First-principles data

| compound | symmetry | functional | remark | formation energy [eV/atom] |
|---|---|---|---|---|
| VTi5C4 | #164 | PET-OMat-S (machine-learned potential) | - | -0.67 |
| Cs6OCl4 | #167 | MACE-MPA-0 (machine-learned potential) | - | -1.81 |
| NbTiGe4 | #22 | DFT-r2SCAN | - | -0.35 |
| InSc4AlN6 | #12 | DFT-PBEsol | - | -1.52 |
| Al2SeS | #8 | DFT (LDA) | doubtful: it includes the strain energy of another functional's geometry | -0.81 |
| Co6TaGe6 | #191 | DFT (LDA) | - | -0.34 |
| CrBC | #187 | DFT-PBEsol | - | 0.18 |
| Mo2W2S7Se | #156 | PBE+D3(BJ) | - | -0.94 |
| Al8CuRh2Ti | #65 | DFT-PBE | - | -0.35 |
| Gd2SeS | #166 | SevenNet-l3i5 (machine-learned potential) | - | -1.98 |
| PdPt5GeSi5 | Pm | DFT-r2SCAN | doubtful: it includes the strain energy of another functional's geometry | -0.54 |
| AgPt7 | #225 | r²SCAN+SOC | - | 0.00 |